formula & case & functional & remark & result \\
\hline
an adatom of Al on free-standing monolayer 2H-MoSe2 & - & r²SCAN+rVV10 & depends on the cell's size; not checked against measurements & neutral defect formation energy referenced to fcc Al 2.30 eV \\
ZrO2 in the monoclinic P21/c phase with cation-site fractions of 6.25% Y and 3.12% Ge and a compensating O-site vacancy fraction of 1.56% & fully relaxed Zr29Y2GeO63 supercell, one special quasi-random structure & r²SCAN+rVV10 & - & εr^S (static, mean) 19.3; lowest principal static dielectric constant at constant strain 16.2; intermediate principal static κ at fixed strain 20.1; ε_max^S (static, largest principal value) 21.6 \\
subsurface interstitial F under the Ru(0001) surface & 1.7 F atoms/nm², most stable site 2.15 to 4.3 Å deep & BEEF-vdW on rescaled rev-vdW-DF2 geometries & the same calculation in rev-vdW-DF2 missed its lab check on pure metals & E_abs of F (gas ref. HF − 0.5 H2, exothermic negative) 5.93 eV; energy referenced to fluorine adsorbed on the surface 6.32 eV \\
methylated amorphous SiO2 with 2.8 Si-CH3/nm² and 1.4 OH/nm² (model of SiOCH) & reaction PH2(tBu) → C4H10P* + H* (by P-H scission, with the H going to the surface's O, opening one of the surface's Si-O bonds; PH2(tBu) = (tert-butyl)phosphine), surface cell area 1.45 nm² & r²SCAN+rVV10 & one patch of a glass that a learned potential made; the slab may have a lower form & newly formed H-O bond length in the product 0.96 Å; newly formed P-Si bond length in the product 2.27 Å \\
Hf-doped wurtzite AlN with Hf on 12.5% of cation sites and charge-compensating vacancies on 4.17% of cation sites & fully relaxed, one Al40Hf6N48 SQS, lowest unconstrained polarization switching pathway found for 48 f.u. & HSE06 on r²SCAN+rVV10 geometries & - & calculated electronic band gap (at the transition state) 3.96 eV \\
interstitial H in amorphous In-Ga oxide (In:Ga = 1:1) & 180-atom sample no. 8 & HSE06 + transition-state theory with r²SCAN prefactors & a learned potential made the glass; the activation energy is too high, to judge by measurements & log10 of the defect diffusion coefficient in cm²/s for charge state +1 at 100 °C -21.5; log10 of the defect diffusion coefficient in cm²/s for charge state +1 at 200 °C -17.0; log10 of the defect diffusion coefficient in cm²/s for charge state +1 at 300 °C -14.2; log10 of the defect diffusion coefficient in cm²/s for charge state +1 at 400 °C -12.1 \\
bare WC(0001), ending in W & MoCl5 adsorbed on a full inhibitor layer of aniline (bound by aniline → C6H6N* + ½ H2; 3.4 per nm²), less one molecule per cell,, surface cell area 0.88 nm² & r²SCAN+rVV10 & - & d(Cl_ads–W_surf), shortest 2.50 Å; vertical distance of the precursor's Mo above the undisturbed layer's highest heavy atom 0.5 Å; Bader charge of the adsorbate -1.49 e \\
Ga2O3 in the amorphous state & O atom (bonded to 3 Ga; 3.47 Å from the defect) at an O vacancy (charge +2; the missing O was bonded to 3 Ga; nearest metals Ga at 2.2 Å, Ga at 2.4 Å, Ga at 2.7 Å, Ga at 3.4 Å and Ga at 3.5 Å) & r²SCAN & not checked against measurements; a learned potential made the glass; without the cell's charged background, about 0.2 eV higher per unit of positive charge; with the core hole its sign may differ & O 1s BE shift (initial state only) vs. mean O BE of the defect-free film 0.45 eV; ΔEB(O 1s, initial state) with respect to the same site in the defect-free cell 0.24 eV \\
amorphous In-Ga-Zn-O (In:Ga:Zn = 5:1:6) & O atom (bonded to 1 In and 3 Zn; 2.81 Å from the defect) at interstitial H (charge -1; as H on metal; nearest metals Zn at 1.7 Å, Zn at 1.7 Å, Zn at 1.8 Å, In at 2.9 Å and Zn at 3.3 Å) & r²SCAN & not checked against measurements; a learned potential made the glass; usually not the lowest form at this charge; includes a lasting rearrangement of the glass; without the cell's charged background, about 0.2 eV higher per unit of positive charge; with the core hole its sign may differ & O 1s BE shift (initial state only) vs. mean O BE of the defect-free film 0.12 eV; ΔEB(O 1s, initial state) with respect to the same site in the defect-free cell -0.31 eV \\
interstitial H near the interface of amorphous HfO2 on amorphous SiO2 & 2.3 Å into the amorphous SiO2 from interface 2, bonded to 1 O at charge +1, bonded to 1 Si at charge -1 & HISS & one site in one model; includes a wider rearrangement of the stack; the H stays a proton, with its electrons on the stack's own atoms; not converged with the cell's size; its depth differs with its charge; the same calculation in HSE06 missed its lab check & effective correlation energy U (negative for negative-U behavior), charge state 0 -2.73 eV \\
Al-substituted polar orthorhombic HfO2 with Al on 6.25% of cation sites and 1.56% of the O sites vacant to compensate it & (001) layer under equibiaxial strain of 0%, one Hf30Al2O63 special quasi-random cell, domain-wall-free switching with interchange of spacer and polar sublayers & r²SCAN+rVV10 & - & average relative displacement of anions and cations on polarization reversal 0.464 Å; anion effective charge Z_eff averaged over its displacement -1.95 e \\
alpha-Al2O3 & complex formed by a carbon dopant on an oxygen site and a nitrogen dopant on an oxygen site, charge 0, spin 1/2, about C1 symmetry, nucleus: Al with 5 O at 1.86 to 2.02 Å and 1 C at 1.94 Å, 1.94 Å from the atom with the most spin & HSE06 & the isotropic part lacks core polarization & isotropic hyperfine parameter a for ²⁷Al -28.6 MHz; ²⁷Al dipolar hyperfine coupling b (A∥ = a_iso + 2b) 1.58 MHz \\